First-principles data

alpha-quartz SiO2 (P3221), S on O's site next to interstitial H, charge 0, spin 1/2, about C1 symmetry | r2SCAN on HSE06 geometries (remark: this charge is never the stable one) | total net spin on hydrogen atoms 0.71 electrons | total net spin on oxygen atoms 0.11 electrons | total net spin on sulfur atoms 0.16 electrons | total net spin on silicon atoms 0.02 electrons
A-type lanthanum sesquioxide, H_i-Sr_La associate, spin-1/2 center with charge -1, near-Cs symmetry | r2SCAN on HSE06 geometries (remark: this charge is never the stable one) | total net spin on hydrogen atoms 0.62 electrons | total net spin on lanthanum atoms 0.01 electrons | total net spin on oxygen atoms 0.38 electrons | total net spin on strontium atoms 0.00 electrons
baddeleyite (zirconium(IV) oxide), H_i-Mg_Zr associate, q = 0, S = 1/2, approximately C1 symmetry | HSE (remark: this charge is never the stable one) | total net spin on hydrogen atoms 0.00 electrons | total net spin on magnesium atoms 0.00 electrons | total net spin on oxygen atoms 1.03 electrons | total net spin on zirconium atoms -0.04 electrons
HfO2 (Pca21), Ta on Hf's site next to interstitial H, charge -3, spin 1/2, about C1 symmetry | HSE (remark: the electron may be partly the host's own) | total net spin on hydrogen atoms 0.07 electrons | total net spin on hafnium atoms 0.05 electrons | total net spin on oxygen atoms 0.22 electrons | total net spin on tantalum atoms 0.66 electrons
hafnium zirconate (HfZrO4) (Pc), H_i-W_Hf associate, ferroelectric orthorhombic phase with alternating (001) planes of Hf and Zr, q = 0, S = 1/2, near-C1 symmetry | r2SCAN on HSE06 geometries | total net spin on hydrogen atoms -0.01 electrons | total net spin on hafnium atoms 0.01 electrons | total net spin on oxygen atoms 0.19 electrons | total net spin on tungsten atoms 0.77 electrons | total net spin on zirconium atoms 0.04 electrons